With HSE06+D3, we obtain for C14H4S12 (P-1) (at 2 GPa) a theoretical band gap E$_{g}$ of 1.8 eV.

With r2SCAN, we obtain for CoAlGe (Imma) a theoretical band gap E$_{g}$ of 0.0 eV.

With HSE06, we obtain for Ti5RuFe4 (P4/mmm) a theoretical band gap E$_{g}$ of 0.0 eV.

Calculations on PbCrF$_{4}$ (#12) with PBEsol yield a theoretical band gap E$_{g}$ of 1.2 eV.

Calculations on RuGaCl6 (R-3) with r2SCAN yield a theoretical band gap E$_{g}$ of 0.3 eV.

Calculations on TaRhCo4 (F-43m) with mBEEF yield a theoretical band gap E$_{g}$ of 0.0 eV.

With LDA (VWN), we obtain for LuSi$_{2}$ (#141) a theoretical band gap E$_{g}$ of 0.0 eV.

With GW (G₀W₀@HSE06), we obtain for Ge4Zn2O4Br3Cl (P1) a theoretical band gap E$_{g}$ of 3.9 eV.

With r²SCAN+rVV10, we obtain for Nb3Si5C6Ge2 (P3m1) a theoretical band gap E$_{g}$ of 0.0 eV.

With PBEsol+DMFT, we obtain for Co2BiO6 (P-31m) a theoretical band gap E$_{g}$ of 0.0 eV.

With HSE06, we obtain for IrTeBr (R3m) a theoretical band gap E$_{g}$ of 1.8 eV.

Calculations on NbSnPtTe$_{6}$ (#146) (under biaxial strain of +1% in the (0001) plane) with r²SCAN+rVV10 yield a theoretical band gap E$_{g}$ of 0.0 eV.

Calculations on FeCo$_{3}$Ag (#63) with r2SCAN yield a theoretical band gap E$_{g}$ of 0.0 eV.

Calculations on 2H-NiBaO3 (+1% biaxial strain in the (11-20) plane) with r2SCAN yield a theoretical band gap E$_{g}$ of 1.6 eV.

With PBEsol+DMFT, we obtain for BaMnNiP$_{2}$ (#119) (+3% shear deformation between [001] and [100]) a theoretical band gap E$_{g}$ of 0.0 eV.

With HISS, we obtain for Ti$_{4}$CuNi (#123) (under an applied pressure of 8 GPa) a theoretical band gap E$_{g}$ of 0.0 eV.

Calculations on TlInS (#12) with HSE06 yield a theoretical band gap E$_{g}$ of 0.0 eV.

Calculations on n-butane (C$_{4}$H$_{10}$) (-3.6% biaxial strain in (001), no Poisson relaxation) with SCAN0 yield a theoretical band gap E$_{g}$ of 9.6 eV.

With AM05, we obtain for CaAgZnSi$_{2}$ (#22) (F222-type ordering) a theoretical band gap E$_{g}$ of 0.0 eV.

With HSE06, we obtain for Sn$_{6}$S$_{2}$PoTe$_{3}$ (#12) (+2.25% strain applied along the [010] axis) a theoretical band gap E$_{g}$ of 0.0 eV.

With HSE06, we obtain for HgSnBi$_{2}$ (#123) a theoretical band gap E$_{g}$ of 0.0 eV.

With r²SCAN0, we obtain for PtI$_{2}$Br (#15) (+2% biaxial strain in (001), no Poisson relaxation) a theoretical band gap E$_{g}$ of 1.9 eV.

Experimentally, unstrained TiGe2 (Fddd) has a band gap of 0 eV (metallic, no gap). With HSE06, we obtain for C54 TiGe$_{2}$ (#70) (under biaxial strain of +0.5% in the (010) plane) a theoretical band gap E$_{g}$ of 0.0 eV.

With PBEsol, we obtain for RuIr$_{3}$Co$_{4}$ (#12) (magnetic moments in a 120° spiral) a theoretical band gap E$_{g}$ of 0.0 eV.

With HSE06@PBE, we obtain for GaAl3As2P2 (Pm) a theoretical band gap E$_{g}$ of 2.1 eV.

Measurements on unstrained YCuO2 (phase not stated) find an optical gap of 3.5 eV. With evGW0@r²SCAN, we obtain for 2H delafossite YCuO$_{2}$ (under biaxial strain of -4.5% in the (0001) plane) a theoretical band gap E$_{g}$ of 4.0 eV.

Experimentally, unstrained CrSi2 (P6222) has a band gap of 0.3 eV (approximate value). Calculations on hexagonal CrSi$_{2}$ (-1% strain applied along the [0001] axis) with HSE06 yield a theoretical band gap E$_{g}$ of 1.2 eV.

With HSE06, we obtain for GdRu$_{2}$Si$_{2}$ (#139) a theoretical band gap E$_{g}$ of 0.0 eV.

Calculations on In3GaSb4 (P-4m2) with HSE06 yield a theoretical band gap E$_{g}$ of 0.3 eV.

Calculations on Ti$_{3}$Sn (#221) (under biaxial strain of -1.6% in the (001) plane) with vdW-DF2 yield a theoretical band gap E$_{g}$ of 0.0 eV.

Calculations on AsCl$_{5}$ (#12) (under an applied pressure of 1.5 GPa) with LDA yield a theoretical band gap E$_{g}$ of 1.0 eV.

Calculations on Zr$_{2}$CoNiBi$_{2}$ (#115) with PBEsol yield a theoretical band gap E$_{g}$ of 0.0 eV.